Simulation summary

formula & symmetry & theory & remark & ΔH$_{f}$ [eV per atom] \\
\hline
GaAl$_{2}$B$_{2}$P$_{5}$ & Imm2 & DFT-r2SCAN & - & -0.42 \\
SnB$_{2}$O$_{3}$F$_{2}$ & P31m & r2SCAN+rVV10 & - & -2.57 \\
beta-RbCrCl$_{3}$ & - & DFT-HSE06 & not the ground state & -1.75 \\
HfCr$_{3}$Zn$_{2}$N$_{2}$ & Cm & DFT-r2SCAN & - & -0.44 \\
In$_{4}$Hf$_{2}$SnO$_{12}$ & P1 & DFT-r2SCAN & - & -2.47 \\
FeRhCo$_{2}$ & I$\bar{4}$m2 & DFT-HSE06 & doubtful: it includes the strain energy of another functional's geometry & -0.26 \\
CoNi$_{2}$ & Immm & MS-B86bl & doubtful: it includes the strain energy of another functional's geometry & -0.02 \\
AgSbGa$_{2}$S$_{5}$ & P3m1 & DFT (LDA) & doubtful: it includes the strain energy of another functional's geometry & -0.45 \\
HfCoNiGa & F$\bar{4}$3m & DFT-PBEsol & - & -0.51 \\
La$_{3}$Co$_{2}$Ge$_{4}$ & C2/m & DFT-r2SCAN & doubtful: it includes the strain energy of another functional's geometry & -0.68 \\
KAuS3 & C2/c & DFT-HSE06 & - & -0.50 \\
Nb$_{2}$MoAl & Ama2 & DFT-r2SCAN & - & -0.24 \\
LaMo$_{2}$Si$_{2}$C & P4/mmm & DFT (LDA) & doubtful: it includes the strain energy of another functional's geometry & -0.53 \\
BaSr$_{2}$SnO & P4/mmm & DFT-r2SCAN & - & -1.66 \\
Ba$_{2}$Ga$_{3}$Ge & P6/mmm & DFT-HSE06 & - & -0.58 \\
TaW$_{2}$S$_{6}$ & Cm & rVV10 & - & -0.98 \\